{"compound": "monoclinic HfO2", "space_group": "P21/c", "system": "N on O's site next to Si on Hf's site, charge +3, on the O site with 3 Hf at 2.04 to 2.14 Å, atom: Hf with 6 O at 2.02 to 2.20 Å and 1 N at 2.55 Å, 2.2 Å from the defect", "method": "HSE06 ΔSCF on r²SCAN geometries", "remark": "such values missed their lab check, which had only other elements; the frozen core may make Hf's shifts 10 to 20% too large", "Hf 4f core-level binding energy shift from the defect-free crystal [eV]": 0.81}
{"compound": "a-HfO2/a-SiO2 stack", "system": "Hf atom (bonded to 6 O at 1.95 to 2.36 Å and 1 F at 2.09 Å; bonded to the added F; 1.4 Å into the amorphous HfO2 from the interface) at an O vacancy with added F (charge -1; 1.6 Å into the amorphous HfO2 from the interface) in a stack", "method": "HSE06 ΔSCF", "remark": "atoms' shifts narrowly missed their lab check; one small model of the interface; includes a wider rearrangement of the stack; atoms move off their sites; the frozen core made Hf's shifts 21% too large in test molecules", "ΔE_B(Hf 4f) referenced to the average line position inside the a-HfO2 layer without the defect [eV]": -0.18}
{"compound": "metal-insulator-metal stack (amorphous HfO2, TiN(001) electrodes, O excess of 5.2 atoms/nm²)", "system": "Hf atom (bonded to 7 O at 2.07 to 2.38 Å and 1 F at 2.61 Å; bonded to the added F; 3.4 Å into the amorphous HfO2 from the electrode's outer plane) at F on O's site (1.9 Å into the amorphous HfO2 from the electrode's outer plane) in a stack", "method": "r²SCAN ΔSCF", "remark": "atoms' shifts narrowly missed their lab check; one small model of the interface; the stack has a lower, rebuilt form; a final state screened by an electron from the metal, up to 1 eV under the poorly screened one; the shift's zero is unsure by a few tenths of an eV; the frozen core made Hf's shifts 21% too large in test molecules", "Hf 4f core-level shift relative to the mean binding energy 3 to 5.5 Å from the metal in defect-free amorphous HfO2 [eV]": 0.68}